Compound; Case; Method; Remark; Result
the gas-phase dissociation ZnMe(OtBu) → ZnMe + OtBu; -; PBE0-D3(BJ)//ωB97X-D3(BJ); not checked against measurements; 0 K bond dissociation energy 3.65 eV
hydroxylated wurtzite ZnO(10-10), with 3.0 terminal OH, 3.0 bridging OH and 3.0 H2O per nm²; reaction O-H* + ZrCl4 → O-ZrCl3* + HCl (first ligand exchange), 1.34 nm² cell; r2SCAN+rVV10; "other bonds change too; the saddle may be that of another motion"; "Bader charge of the reacting H atom at the transition state 0.36 e; Bader charge of the reacting Zr atom at the transition state 2.52 e; Bader charge of the reacting Cl atom at the transition state -0.36 e"
clean Cu(111) surface; "reaction HfCl4 → HfCl3* + Cl* at a full inhibitor layer of pyrrole (bound by pyrrole → C4H4N* + ½ H2; 4.0 per nm²), less one molecule per cell,, surface cell area 1.48 nm²"; r2SCAN+rVV10; "not checked against measurements; an unconfirmed saddle; the inhibitors move aside, over an unknown barrier"; "transition-state level, with the zero of energy at the separated reactants -1.04 eV; activation barrier from the adsorbed state 1.08 eV; shift of the transition-state energy by the inhibitor, inhibited less uninhibited surface, each at its best site 0.07 eV"
shandite Ni3Sn2S2; at the r2SCAN equilibrium geometry; r2SCAN + Boltzmann transport with a constant relaxation time; this method missed its lab check on Hall coefficients for a constant mean free path; "weak-field ordinary Hall coefficient at 295 K with the magnetic field along the a axis -9.31 ×10⁻¹⁰ m³/C; normal Hall coefficient at 295 K in a weak magnetic field parallel to c (negative for n-type conduction) -13.0 ×10⁻¹⁰ m³/C; direction-averaged ordinary low-field Hall coefficient R_H at 295 K (negative for electrons) -10.5 ×10⁻¹⁰ m³/C"
amorphous In-Ga-Zn oxide (In:Ga:Zn = 4:1:1); "O atom (bonded to 1 In, 1 Ga and 1 Zn; 3.52 Å from the defect) at interstitial H (charge -1; as a hydroxyl; nearest metals Ga at 2.5 Å, Zn at 2.7 Å, In at 2.7 Å, Zn at 3.1 Å and In at 3.2 Å)"; LAK on r2SCAN geometries; "such values missed their lab check; a learned potential made the glass; it may ionize in a larger cell; metals trap two of the electrons, and in HSE06 such forms are almost never as stable as charge +1"; ¹⁷O QCC (C_Q) 3.76 MHz
Al(CH3CH(CH2)CH3)3 + ScI3 → Al(CH3CH(CH2)CH3)3I + ScI2 (all species adsorbed, Al3Sc(111), Al/Sc termination); -; harmonic transition-state theory on r2SCAN+rVV10//rev-vdW-DF2; "the same calculation in rev-vdW-DF2 missed its lab check on barriers; no saddle, and the path may rise further"; "log10 of the forward rate constant in s⁻¹ at 200 °C, per site at unit coverages 1.5; log10 of the forward rate constant in s⁻¹ at 300 °C, per site at unit coverages 3.6; log10 of the forward rate constant in s⁻¹ at 400 °C, per site at unit coverages 5.1"
gas-phase protolysis Ni(CH2CHCH2)Cp + N2H4 → Ni(NH2NH)Cp + CH3CHCH2; -; PW6B95-D3(BJ)//ωB97X-D3(BJ); the same calculation in ωB97M-V missed its lab check on transition metals' reaction enthalpies; enthalpy change of the reaction at 298 K 20.5 kJ mol⁻¹
the gas-phase reaction Si(OCH3)3(CH2CH2CH3) + SiH3OH → Si(OCH3)2(OSiH3)(CH2CH2CH3) + CH3OH; "second reactant: a molecular model of a lone silanol, in its smallest model; surface modeled: silica"; ωB97X-D3(BJ); -; "newly formed Si–O bond distance in product 1 1.63 Å; first-product Mayer bond order for the newly created Si–O bond 1.15; Hirshfeld atomic charge of the silicon at the reaction centre in the first product 0.52 e; length of the newly formed H–O bond in the second product 0.96 Å; Mayer bond order of the second product's new hydrogen–oxygen bond 0.98"
dissociation of adsorbed Ru(C2H5)Cl3 into adsorbed RuCl3 and C2H5 on the Al-terminated RuAl(100) surface; -; optB88-vdW//rev-vdW-DF2; "this method puts whole depositions too far uphill; a bond is so stretched that an adsorbate may be little more than its pieces"; reaction energy at infinite separation of the adsorbed species 0.30 eV
amorphous SiO2 with 4.1 OH per nm²; reaction O-H* + BuCCH → O-(BuCCH·H)* (BuCCH = 1-hexyne), 1.45 nm² cell; ωB97M-V//r2SCAN+rVV10; "not checked against measurements; one patch of a glass that a learned potential made; the slab has a lower form"; annealed-surface reaction energy, separated reactants to adsorbed products -1.64 eV
gas-phase dissociative ionization e⁻ + SiH3CH2SiH2Me → SiH2Me + CH2SiH3⁺ (rearranged) + 2 e⁻; parent molecule: 1,3-disilabutane; CCSD(T)//ωB97X-D3(BJ); not checked against measurements; E_th (thermochemical, 0 K) 10.78 eV
the reaction Al(N(CH3)2)2(EtCp)* → Al(N(CH3)2)(EtCp)* + N(CH3)2* on Al/Ni-terminated NiAl(110); -; r2SCAN+rVV10//rev-vdW-DF2; the same calculation in rev-vdW-DF2 missed its lab check; "activation barrier relative to the adsorbed reactant 0.66 eV; transition-state energy relative to the gas-phase reactant -2.09 eV"